DFT results

formula  symmetry  system  functional  remark  result
YSc2Ti3Pt3  Amm2  -  DFT (PBEsol)  -  ΔHf -0.8 eV/atom
Zr3N(10-10) slab  R-3c  8.1 Å thick film  HSE06 hybrid DFT  -  WF 3.0 eV
zircon-type ZrSiO4  -  B_Si, 1-in-8 replacement  PET-OMat-S (machine-learned potential)  -  substitution energy E_sub 3.1 eV
HfV6Ga6  Immm  Vac_Ga (q = 0) (13-fold site), 26-atom supercell  r2SCAN meta-GGA  -  average outward displacement of the defect's nearest neighbors 0.001 angstrom; largest displacement of a host atom 0.084 angstrom
V2W  I4/mmm  -  DFT (PBEsol)  -  N(E) within ~0.4 eV of EF 1.162 states/eV per atom
LaY2ScIn4  R-3m  -  r2SCAN meta-GGA  -  volume 27 Å3/atom
BaSn2Te3  P-1  (010) surface, 14.0 Å film  r2SCAN meta-GGA  -  electron affinity χ 4.5 eV
TaNbW6  P4/mmm  neutral W vacancy (site 1 of 3), 32-atom cell, from the pure elements  HSE06 hybrid DFT  doubtful: it includes the strain energy of another functional's geometry  formation enthalpy 6.3 eV